C<sub>18</sub>H<sub>34</sub>CoN<sub>4</sub>O<sub>14</sub> in P-1 | r²SCAN+rVV10 | 45 component of the elastic stiffness tensor in Voigt notation -2.3 GPa | 46 component of the elastic stiffness tensor in Voigt notation 1.3 GPa | 56 component of the elastic stiffness tensor in Voigt notation -1.7 GPa
C2H12ClNNa2O8P2 in P21/m | r²SCAN+rVV10 | 11 component of the elastic stiffness tensor in Voigt notation 66.2 GPa | 12 component of the elastic stiffness tensor in Voigt notation 16.7 GPa | 13 component of the elastic stiffness tensor in Voigt notation 18.2 GPa | 22 component of the elastic stiffness tensor in Voigt notation 37.5 GPa | 23 component of the elastic stiffness tensor in Voigt notation 25.2 GPa | 33 component of the elastic stiffness tensor in Voigt notation 53.6 GPa
Cs<sub>2</sub>ZrI<sub>6</sub>O<sub>18</sub> in R-3 | r2SCAN meta-GGA | 15 component of the elastic stiffness tensor in Voigt notation 5.6 GPa
Sr3Ga3Al in C2/m | r2SCAN meta-GGA | 44 component of the elastic stiffness tensor in Voigt notation 34.7 GPa | 55 component of the elastic stiffness tensor in Voigt notation 22.6 GPa | 66 component of the elastic stiffness tensor in Voigt notation 27.1 GPa | 15 component of the elastic stiffness tensor in Voigt notation -4.6 GPa | 25 component of the elastic stiffness tensor in Voigt notation 3.4 GPa | 35 component of the elastic stiffness tensor in Voigt notation -2.2 GPa